We ran r2SCAN on the (110) facet of Co<sub>2</sub>PdAl<sub>3</sub> [P4/mmm, #123] (7.9 Å thick) and found that its magnetic moment is 0.24 μB/atom.